DFT results

[optB86b-vdW] a bilayer of GaSe-type Ga2SSe (Se-Ga-Ga-S from the bottom) on ZrS2 midway between AbC AbbA and AbC BccB stacking, sites lettered from the bottom, anions in capitals, strained to a common lattice (remark: not checked against measurements; sensitive to the choice of valence shells): energy relative to AbC AbbA stacking = 21.25 meV per unit cell, vertical separation between the closest atomic planes of neighboring layers = 3.185 angstrom